[HSE06] nitrogen substituting for oxygen in amorphous indium gallium zinc oxide (In:Ga:Zn = 5:1:6) (remark: a learned potential made the glass; not checked against measurements, and a related check on crystals missed; a single hole may be bound too weakly): standard deviation over sites of the effective correlation energy U = 0.52 eV